Simulation summary

clean TiSi2(001) with the C54 structure, reaction MoO2Cl2 → MoO2Cl* + Cl* at a full inhibitor layer of butanethiol (bound by BuSH → C4H9S* + H*; 5.1 per nm²), less one molecule per cell,, lateral cell area 1.57 nm², under 10 Pa of gas by transition-state theory on r2SCAN+rVV10 (remark: not checked against measurements; from a constrained structure, not a true saddle; the slab has a lower form; with estimated vibrations) → log10(forward TOF / s⁻¹) at 400 °C, without the back reaction 4.2
gas-phase reaction SiCp(OMe)3 → Si(OMe)3 + Cp by ωB97M-V//PBE0-D3(BJ) (remark: not checked against measurements) → bond-breaking enthalpy at 298 K 341.6 kJ/mol, reaction Gibbs free energy at 298 K and 1 bar 282 kJ/mol, reaction Gibbs free energy at 500 K and 1 bar 242 kJ/mol, reaction Gibbs free energy at 700 K and 1 bar 202 kJ/mol